Formula  System  Functional  Average C–Si bond length (3 bonds of the defect C, 64-site supercell, single k-point) [Å]
diamond cubic silicon  C_Si–Zn_Si pair, charge -1, Cs but nearly C3v symmetry  RPBE at r2SCAN's lattice  1.956